{"formula": "Nb2WReSe8", "sg": "Pmm2, #25", "case": "neutral Se monovacancy (site 3 of 4), supercell size: 24 atoms, reference: pure elements", "xc": "r2SCAN meta-GGA", "remark": "doubtful: it includes the strain energy of another functional's geometry", "formation enthalpy [eV]": 2.94}
{"formula": "Co10Ni3Pt3", "sg": "Imm2, #44", "xc": "DFT-LDA", "net magnetization [μB per atom]": 1.25}
{"formula": "BaCa2Mg", "sg": "P4mm, #99", "xc": "r2SCAN+SOC", "calculated electronic band gap [eV]": 0.00}
{"formula": "SrRhZnIn", "sg": "R3m", "case": "(11-20) surface, 4.4 Å film", "xc": "r2SCAN+D3(BJ)", "electronic density of states near the Fermi level (within about 0.2 eV) [states/eV per atom]": 0.625}
{"formula": "YMn2B2", "sg": "I4/mmm, #139", "xc": "rVV10", "remark": "doubtful: it includes the strain energy of another functional's geometry", "formation enthalpy [eV/atom]": -0.32}
{"formula": "ZrTiPdIn(110)", "sg": "P4mm, #99", "case": "film 12.8 angstroms in thickness", "xc": "DFT (PBEsol)", "work function φ [eV]": 4.09}
{"formula": "ZrSn4S2Se8", "sg": "P3m1", "case": "Te substituting for Se (site 5 of 8), 1 in 24", "xc": "r2SCAN+D3(BJ)", "unit-cell parameter a [Å]": 3.798, "c-axis length [Å]": 30.95, "average bond length at the dopant site (3 nearest neighbors) [Å]": 2.874, "atomic volume change ΔΩ/Ω0 [%]": 0.976}
{"formula": "MgPb7Se7S", "sg": "Cm, #8", "xc": "r2SCAN meta-GGA", "mean bond length at the Se site for 6-fold coordination [Å]": 3.048, "mean bond length at the S site for 6-fold coordination [Å]": 3.009}
{"formula": "Na10Pd5S9O", "sg": "Cm", "case": "close pair", "xc": "OFR2", "remark": "doubtful: it includes the strain energy of another functional's geometry", "E_int of the pair (< 0 for attraction) [eV]": -0.290}
{"formula": "Hf3Ti2W3C4", "sg": "P3m1, #156", "case": "neutral Ti-on-W antisite (site 1 of 3), 48-site supercell", "xc": "HSE06 hybrid DFT", "electronic density of states near the Fermi level (within about 0.4 eV) [states/eV per atom]": 0.515}
{"formula": "ZrSSe", "sg": "Pmn21, #31", "case": "2D sheet, number of layers: 2", "xc": "r2SCAN+D3(BJ)-ATM", "harmonic average of the effective mass of holes over crystal directions [m0]": 0.236}
{"formula": "Fe4Al3Ge", "sg": "P4/mmm", "case": "Zn substituting for Al (site 2 of 2), 1 in 12", "xc": "DFT (PBEsol)", "electronic density of states near the Fermi level (within about 0.4 eV) [states/eV per atom]": 1.026, "spin polarisation in the vicinity of the Fermi level [%]": -44.92, "maximum spin magnetic moment on a single atom [Bohr magnetons]": 0.909}